Computed values

LDA run on MgTiCu4In2 (space group P4/mmm), Pd substituting for Cu, 1 in 16 finished: near-Fermi-level density of states (DOS, window half-width ≈ 0.4 eV) = 0.359 states/eV per atom